When the gas-phase reaction Se(iPr)2 → SeH(iPr) + propene is calculated with PBE0-D3(BJ) (remark: not checked against measurements), the one-step activation enthalpy at 298 K is 232.4 kJ mol⁻¹ and the molar entropy of activation for one step at 298 K and 1 bar is 23 J/(mol K).
When the gas-phase reaction GaMe2(OiPr) → GaHMe2 + Me2CO is calculated with r²SCAN-D4//PBE0-D3(BJ) (remark: not checked against measurements; the saddle lies below the separated products), the one-step activation enthalpy at 298 K is 101.0 kJ mol⁻¹.
When the gas-phase reaction Bi(OiPr)3 → BiH(OiPr)2 + Me2CO is calculated with CCSD(T)//PBE0-D3(BJ) (remark: not checked against measurements), the one-step activation enthalpy at 298 K is 153.5 kJ mol⁻¹.
When the gas-phase reaction ZrCl3(OiPr) → ZrCl3(OH) + propene is calculated with PBE0-D3(BJ) (remark: not checked against measurements), the one-step activation enthalpy at 298 K is 223.2 kJ mol⁻¹ and the molar entropy of activation for one step at 298 K and 1 bar is 3 J/(mol K).
We ran ωB97M-V//ωB97X-D3(BJ) on the gas-phase silylation ScCp3 + SiH4 → Sc(SiH3)Cp2 + CpH (remark: not checked against measurements) and found that its enthalpy of the singlet transition state relative to the separated reactants at 298 K is 113.8 kJ mol⁻¹.
We ran r²SCAN-D4//ωB97X-D3(BJ) on the gas-phase protolysis MoH2Cp2 + HI → MoH2CpI + CpH (remark: the same calculation in ωB97M-V missed its lab check on activation energies; the saddle lies below the separated products) and found that its enthalpy of the singlet transition state relative to the separated reactants at 298 K is 68.4 kJ mol⁻¹.
We ran ωB97M(2)//PBE0-D3(BJ) on the gas-phase reaction Hf(NEt2)4 + NH3 → Hf(NH2)(NEt2)3 + HNEt2 (remark: not checked against measurements; the barrier from the reactants' complex may be much higher) and found that its one-step activation enthalpy at 298 K relative to the separated reactants is 17.5 kJ mol⁻¹.
We ran PW6B95-D3(BJ)//ωB97X-D3(BJ) on the gas-phase ligand exchange SiHCl3 + AlI3 → SiCl3I + AlHI2 (remark: not checked against measurements) and found that its enthalpy of the singlet transition state relative to the separated reactants at 298 K is 77.6 kJ mol⁻¹.
When the gas-phase reaction Rh(iPr-amd)(CO)2 + H2 → RhH(CO)2 + HiPr-amd (iPr-amd: N,N'-diisopropylacetamidinato) is calculated with ωB97M-V//PBE0-D3(BJ) (remark: not checked against measurements; the saddle lies below the separated products; oxidative addition wasn't searched), the one-step activation enthalpy at 298 K relative to the separated reactants is 84.0 kJ mol⁻¹, the Δ‡G (one step, 298 K, 1 bar, from separated reactants) is 123 kJ mol⁻¹, the Δ‡G (one step, 500 K, 1 bar, from separated reactants) is 149 kJ mol⁻¹ and the Δ‡G (one step, 700 K, 1 bar, from separated reactants) is 175 kJ mol⁻¹.
We ran r²SCAN-D4//PBE0-D3(BJ) on the gas-phase reaction WF6 + H2 → WHF5 + HF (remark: not checked against measurements) and found that its one-step activation enthalpy at 298 K relative to the separated reactants is 177.2 kJ mol⁻¹.
We ran PBE0-D3(BJ) on the gas-phase reaction AlH2(iPr-amd) → AlH2(CH3) + CH3CH(CH3)NCNCH(CH3)CH3 (iPr-amd: N,N'-diisopropylacetamidinate) (remark: the same calculation in ωB97M-V missed its lab check on main-group barriers; the saddle lies below the separated products; a bond opens before this saddle, over an unknown barrier) and found that its ΔH‡(298 K), single step is 244.6 kJ mol⁻¹ and its S(TS) − S(reactants) at 298 K and 1 bar, single step is 5 J/(mol K).
When the gas-phase reaction Te(iPr)2 + NH3 → Te(iPr)(NH2) + C3H8 is calculated with CCSD(T)//PBE0-D3(BJ) (remark: not checked against measurements; the barrier from the reactants' complex may be much higher), the one-step activation enthalpy at 298 K relative to the separated reactants is 252.4 kJ mol⁻¹.
When the gas-phase reaction Al(acac)3 + H2O → Al(OH)(acac)2 + Hacac (acac: acetylacetonato) is calculated with r²SCAN-D4//ωB97M-V (remark: not checked against measurements; the saddle lies below the separated products; the barrier from the reactants' complex may be much higher), the one-step activation enthalpy at 298 K relative to the separated reactants is 79.9 kJ mol⁻¹.
When the vapor-phase exchange reaction of Si(CH3)3(N(CH3)2) with AlH3 producing SiH(CH3)2(N(CH3)2) and AlH2(CH3) is calculated with PBE0-D3(BJ)//ωB97X-D3(BJ) (remark: not checked against measurements), the enthalpy of the singlet transition state relative to the separated reactants at 298 K is 54.4 kJ mol⁻¹.
When the gas-phase reaction Ge(OEt)4 → GeH(OEt)3 + MeCHO is calculated with ωB97M-V//PBE0-D3(BJ) (remark: not checked against measurements), the one-step activation enthalpy at 298 K is 254.7 kJ mol⁻¹, the one-step free-energy barrier, ΔG‡, at T = 298 K and p = 1 bar is 257 kJ mol⁻¹, the one-step free-energy barrier, ΔG‡, at T = 500 K and p = 1 bar is 257 kJ mol⁻¹ and the one-step free-energy barrier, ΔG‡, at T = 700 K and p = 1 bar is 257 kJ mol⁻¹.
When the gas-phase reaction MoI3 + NH3 → MoI2(NH2) + HI is calculated with r²SCAN-D4//PBE0-D3(BJ) (remark: not checked against measurements; the barrier from the reactants' complex may be much higher), the one-step activation enthalpy at 298 K relative to the separated reactants is 61.8 kJ mol⁻¹.